rev-vdW-DF2//r2SCAN+rVV10 gives the reaction Hf(OH)* + Cl* + H2O(g) → Hf(OH)2* + HCl(g) at a top Hf atom (originally bonded to 4 O and 3 Cl) on chlorinated monoclinic HfO2(-111), with 9.2 Cl per nm² (1.31 nm² cell) (remark: not checked against measurements; a state may be metastable; includes the strain of a crowded layer; may include a rearrangement of the surface) an energy of reaction for ligand uptake of -0.27 eV. HSE06-D3(BJ)//r2SCAN+rVV10 gives the reaction GaBr* + F* + HBr(g) → GaBr2* + HF(g) at the added Ga atom (originally bonded to 6 F) on GaF₃(011̄2) with one added GaF₃ unit (in-plane supercell area: 2.01 nm2) (remark: not checked against measurements; a state may be metastable) an energy of reaction for ligand uptake of -0.45 eV. r2SCAN+rVV10 gives the reaction Zr(NMe2)2* + F* + HNMe2(g) → Zr(NMe2)3* + HF(g) at a top Zr atom (originally bonded to 6 F; already out on the surface, 6.4 Å from its lattice site) on fluorine-terminated m-ZrO₂(1̄11) with a F surface density of 18.0 nm⁻² (rebuilt surface structure, A_cell = 1.33 nm²) (remark: not checked against measurements; includes a rearrangement of the surface; the last uptake includes an O atom's return to its site; the surface has many rebuilt forms, and lower ones may exist; the surface is metastable, as it has a lower form) an energy of reaction for ligand uptake of 1.53 eV. rev-vdW-DF2//r2SCAN+rVV10 predicts that the reaction Al(hfac)* + F* + Hhfac(g) → Al(hfac)2* + HF(g) at a top Al atom (originally bonded to 6 F) on six-coordinate site of α-AlF₃(011̄2) (in-plane supercell area: 1.92 nm2) (remark: not checked against measurements; a state may be metastable) has an energy of reaction for ligand uptake of 0.37 eV. RPBE//r2SCAN+rVV10 gives the reaction Sn(CH3)2* + F* + CH4(g) → Sn(CH3)3* + HF(g) at a top Sn atom (originally bonded to 5 O and 1 F) on fluorinated rutile SnO₂(110) surface with F coverage of 9.3 nm⁻² (in-plane supercell area: 1.29 nm2) (remark: not checked against measurements; a state may be metastable; sensitive to the slab's thickness) an energy of reaction for ligand uptake of 1.02 eV. r2SCAN+rVV10 gives the reaction La(acnac)* + Hacnac(g) → La(acnac)2* + H* (on O) (acnac = 4-iminopent-2-en-2-olate) at a top La atom (originally bonded to 6 O) on clean (0001) face of hexagonal-phase La₂O₃ (in-plane supercell area: 1.20 nm2) (remark: not checked against measurements; crowded by its periodic images) an energy of reaction for ligand uptake of -1.78 eV. r2SCAN+rVV10 predicts that the reaction Cu(N2H4)* + N2H4(g) → Cu(N2H4)2* at a top Cu atom (originally bonded to 3 Cl) on CuCl(110) (in-plane supercell area: 1.60 nm2) (remark: not checked against measurements; the whole slab distorted, so it may not be the real surface) has an energy of reaction for ligand uptake of -1.30 eV. HSE06-D3(BJ)//r2SCAN+rVV10 gives the reaction Al(SCH3)2* + CH3SH(g) → Al(SCH3)3* + H* (on O) at a top Al atom (originally bonded to 3 O) on clean α-Al₂O₃(0001) (in-plane supercell area: 1.37 nm2) (remark: not checked against measurements) an energy of reaction for ligand uptake of -2.80 eV. ωB97M-V//r2SCAN+rVV10 predicts that the reaction Sn* + PEt3(g) → Sn(PEt3)* at a top Sn atom (originally bonded to 6 F) on SnF₄(001) (in-plane supercell area: 1.65 nm2) (remark: not checked against measurements; a state may be metastable) has an energy of reaction for ligand uptake of -2.66 eV. rev-vdW-DF2//r2SCAN+rVV10 predicts that the reaction La* + PEt3(g) → La(PEt3)* at a top La atom (originally bonded to 8 Cl) on LaCl₃(101̄0) (in-plane supercell area: 1.96 nm2) (remark: not checked against measurements) has an energy of reaction for ligand uptake of -1.23 eV. r2SCAN+rVV10 gives the reaction Zr* + F* + SiH4(g) → ZrH* + SiH3F(g) at the added Zr atom (originally bonded to 6 F) on β-ZrF₄(100) with one added ZrF₄ unit (in-plane supercell area: 1.54 nm2) (remark: not checked against measurements) an energy of reaction for ligand uptake of 1.15 eV. ωB97M-V//r2SCAN+rVV10 gives the reaction Ga* + F* + Zn(C2H5)2(g) → Ga(C2H5)* + ZnF(C2H5)(g) at a top Ga atom (originally bonded to 3 N and 3 F) on GaN(0001) at θ(F) = 0.75 ML with respect to top-layer Ga (in-plane supercell area: 1.40 nm2) (remark: not checked against measurements; the polar slab has an unscreened field) an energy of reaction for ligand uptake of -0.53 eV. HSE06-D3(BJ)//r2SCAN+rVV10 predicts that the reaction Y* + F* + SiBr4(g) → YBr* + SiFBr3(g) at a top Y atom (originally bonded to 8 F) on YF3(010) (1.66 nm² cell) (remark: not checked against measurements) has an energy of reaction for ligand uptake of -0.49 eV. RPBE//r2SCAN+rVV10 predicts that the reaction Zr(OCH3)3* + F* + CH3OH(g) → Zr(OCH3)4* + HF(g) at a top Zr atom (originally bonded to 6 F) on (1̄11)-oriented β-ZrF₄ surface (in-plane supercell area: 1.80 nm2) (remark: not checked against measurements; a state may be metastable) has an energy of reaction for ligand uptake of 0.91 eV. ωB97M-V//r2SCAN+rVV10 gives the reaction MgCl2* + THF(g) → MgCl2(THF)* at a top Mg atom (originally bonded to 5 O) on bare MgO(100) (1.41 nm² cell) (remark: not checked against measurements; a state may be metastable) an energy of reaction for ligand uptake of -1.23 eV. ωB97M-V//r2SCAN+rVV10 gives the reaction NiCl2* + pyridine(g) → NiCl2(py)* (py = pyridine) at a top Ni atom (originally bonded to 5 O) on clean NiO(100) slab (in-plane supercell area: 1.38 nm2) (remark: not checked against measurements) an energy of reaction for ligand uptake of -1.45 eV. RPBE//r2SCAN+rVV10 gives the reaction Co* + Cl* + H2(g) → CoH* + HCl(g) at the added Co atom (originally bonded to 4 Cl) on CoCl₂(101̄4) with one added CoCl₂ unit (in-plane supercell area: 1.49 nm2) (remark: not checked against measurements; its electronic state is in doubt) an energy of reaction for ligand uptake of 0.85 eV. rev-vdW-DF2//r2SCAN+rVV10 gives the reaction In* + PEt3(g) → In(PEt3)* at a top In atom (originally bonded to 6 F) on InF₃(011̄2) (in-plane supercell area: 1.17 nm2) (remark: not checked against measurements) an energy of reaction for ligand uptake of -1.56 eV. RPBE//r2SCAN+rVV10 gives the reaction Cu* + Cl* + Hacnac(g) → Cu(acnac)* + HCl(g) (acnac = 4-iminopent-2-en-2-olate) at a top Cu atom (originally bonded to 4 Cl) on CuCl2(001) (1.67 nm² cell) (remark: not checked against measurements; a lower magnetic state may exist; its electronic state is in doubt) an energy of reaction for ligand uptake of 1.03 eV. r2SCAN+rVV10 predicts that the reaction Ni(HCOO)* + F* + HCOOH(g) → Ni(HCOO)2* + HF(g) at a top Ni atom (originally bonded to 5 F) on NiF2(110) (1.20 nm² cell) (remark: not checked against measurements) has an energy of reaction for ligand uptake of -0.39 eV. RPBE//r2SCAN+rVV10 predicts that the reaction Ti(Me2amd)* + H(Me2amd)(g) → Ti(Me2amd)2* + H* (on O) (Me2amd = N,N'-dimethylacetamidinate) at a top Ti atom (originally bonded to 5 O) on clean rutile TiO₂(110) surface (in-plane supercell area: 1.15 nm2) (remark: not checked against measurements; a state may be metastable; crowded by its periodic images; sensitive to the slab's thickness) has an energy of reaction for ligand uptake of 1.71 eV. ωB97M-V//r2SCAN+rVV10 gives the reaction Ba(OCH3)* + F* + CH3OH(g) → Ba(OCH3)2* + HF(g) at a top Ba atom (originally bonded to 7 F) on BaF₂(111) (in-plane supercell area: 1.48 nm2) (remark: not checked against measurements) an energy of reaction for ligand uptake of 0.88 eV. rev-vdW-DF2//r2SCAN+rVV10 gives the reaction Mn(acnac)* + Cl* + Hacnac(g) → Mn(acnac)2* + HCl(g) (acnac = 4-iminopent-2-en-2-olate) at a top Mn atom (originally bonded to 5 Cl) on MnCl₂(101̄4) (in-plane supercell area: 1.58 nm2) (remark: not checked against measurements) an energy of reaction for ligand uptake of 0.41 eV. HSE06-D3(BJ)//r2SCAN+rVV10 predicts that the reaction CaCl2(py)* + pyridine(g) → CaCl2(py)2* (py = pyridine) at a top Ca atom (originally bonded to 5 O) on clean CaO(100) slab (in-plane supercell area: 1.37 nm2) (remark: not checked against measurements; a state may be metastable; crowded by its periodic images) has an energy of reaction for ligand uptake of -0.15 eV. RPBE//r2SCAN+rVV10 gives the reaction PdH* + Cl* + H2(g) → PdH2* + HCl(g) at a top Pd atom (originally bonded to 4 Cl) on α-PdCl₂(110) surface (in-plane supercell area: 1.55 nm2) (remark: not checked against measurements; a state may be metastable) an energy of reaction for ligand uptake of 0.32 eV. rev-vdW-DF2//r2SCAN+rVV10 gives the reaction Sc* + F* + H(Me2amd)(g) → Sc(Me2amd)* + HF(g) (Me2amd = N,N'-dimethylacetamidinate) at a top Sc atom (originally bonded to 6 F) on ScF₃(100) surface at a six-coordinate site (in-plane supercell area: 1.62 nm2) (remark: not checked against measurements) an energy of reaction for ligand uptake of -0.08 eV. RPBE//r2SCAN+rVV10 gives the reaction Cd* + NH3(g) → Cd(NH3)* at a top Cd atom (originally bonded to 7 F) on CdF₂(111) (in-plane supercell area: 1.50 nm2) (remark: not checked against measurements) an energy of reaction for ligand uptake of -0.60 eV. HSE06-D3(BJ)//r2SCAN+rVV10 predicts that the reaction HfH3* + F* + H2(g) → HfH4* + HF(g) at a top Hf atom (originally bonded to 6 F) on amorphous HfF4 (1.39 nm² cell) (remark: not checked against measurements; includes a rearrangement of the surface; one site of one small amorphous model) has an energy of reaction for ligand uptake of 1.94 eV. HSE06-D3(BJ)//r2SCAN+rVV10 predicts that the reaction Sr* + F* + HBr(g) → SrBr* + HF(g) at a top Sr atom (originally bonded to 7 F) on SrF₂(111) (in-plane supercell area: 1.29 nm2) (remark: not checked against measurements) has an energy of reaction for ligand uptake of -0.50 eV. r2SCAN+rVV10 predicts that the reaction Ni(OCH3)* + Cl* + CH3OH(g) → Ni(OCH3)2* + HCl(g) at the added Ni atom (originally bonded to 4 Cl) on NiCl2(10-14) with one added NiCl2 unit (1.44 nm² cell) (remark: not checked against measurements) has an energy of reaction for ligand uptake of 0.30 eV. HSE06-D3(BJ)//r2SCAN+rVV10 gives the reaction Cr* + F* + Sn(acac)2(g) → Cr(acac)* + SnF(acac)(g) at a top Cr atom (originally bonded to 5 F) on five-coordinate site of CrF₃(011̄2) (in-plane supercell area: 1.27 nm2) (remark: not checked against measurements) an energy of reaction for ligand uptake of -1.39 eV. ωB97M-V//r2SCAN+rVV10 gives the reaction Si* + F* + SiBr4(g) → SiBr* + SiFBr3(g) at a top Si atom (originally bonded to 3 N and 1 F) on β-Si3N4(0001) with 6.0 F and 6.0 NH per nm² (1.50 nm² cell) (remark: not checked against measurements) an energy of reaction for ligand uptake of 0.14 eV.